Q: What does r2SCAN give for Se₀.₆As₀.₂Sb₀.₂ glass (remark: a learned potential made the glass)?
A: The static dielectric constant is 17.1.

Task: estimate the r2SCAN result for Si₀.₅₈N₀.₄₂ glass (2.828 g/cc) (remark: a learned potential made the glass).
Answer: static dielectric constant 13.6

Q: What does r2SCAN give for Si₀.₇₆La₀.₂₄O₁.₈₈ glass (remark: a learned potential made the glass)?
A: The static dielectric constant is 7.68.

Q: What does r2SCAN give for Ti₀.₇₄Nb₀.₂Ta₀.₀₆O₂.₁₃ glass (remark: a learned potential made the glass)?
A: The static dielectric constant is 33.6.

Q: What does r2SCAN give for Zn₀.₆₁Ge₀.₃W₀.₀₉O₁.₄₈ glass (remark: a learned potential made the glass)?
A: The static dielectric constant is 11.7.

Task: estimate the r2SCAN result for B₀.₅₈Ge₀.₁₈Si₀.₁₈Zn₀.₀₆O₁.₆₅ glass (remark: a learned potential made the glass).
Answer: static dielectric constant 4.29

Q: What does r2SCAN give for B–C–N–H glass (40 at.% B, 26 at.% C, 29 at.% N and 5 at.% H, 2.965 g/cc) (remark: a learned potential made the glass)?
A: The static dielectric constant is 9.67.

Task: estimate the r2SCAN result for amorphous Ge25Te75 (remark: a learned potential made the glass).
Answer: static dielectric constant 34.1

Task: estimate the r2SCAN result for amorphous Ti oxide (remark: a learned potential made the glass).
Answer: static dielectric constant 33.7

Q: What does r2SCAN give for Ga₂₀Ge₁₈S₆₂ glass (remark: a learned potential made the glass)?
A: The static dielectric constant is 9.47.

Q: What does r2SCAN give for Zn₀.₆₃W₀.₂Si₀.₁₇O₁.₅₇ glass (remark: a learned potential made the glass)?
A: The static dielectric constant is 10.6.

Task: estimate the r2SCAN result for SiAlBOxNy glass (Si:Al:B = 70:18:12, O:N = 79:21) (remark: a learned potential made the glass).
Answer: static dielectric constant 5.00

Q: What does r2SCAN give for Si₀.₅K₀.₃P₀.₁₁Na₀.₀₉O₁.₄₇ glass (remark: a learned potential made the glass)?
A: The static dielectric constant is 6.05.

Q: What does r2SCAN give for amorphous Zn66In20Si14 oxide (remark: a learned potential made the glass)?
A: The static dielectric constant is 12.1.

Task: estimate the r2SCAN result for Si₀.₇₉Al₀.₁₃B₀.₀₈O₁.₈₉₅ glass (remark: a learned potential made the glass).
Answer: static dielectric constant 3.98

Q: What does r2SCAN give for Ge₂₉Se₂₄Si₂₀Te₂₇ glass (remark: a learned potential made the glass)?
A: The static dielectric constant is 15.8.